* C15 HfW$_{2}$ (Fd-3m, No. 227), yttrium replacing hafnium, 1 in 8: r2SCAN meta-GGA substitution energy 1.33 eV
* triclinic AlGa$_{2}$GeLi$_{2}$ (P1, No. 1), cadmium replacing gallium (site 3 of 4), 1 in 8: DFT (PBE) (remark: doubtful: it includes the strain energy of another functional's geometry) substitution energy 0.55 eV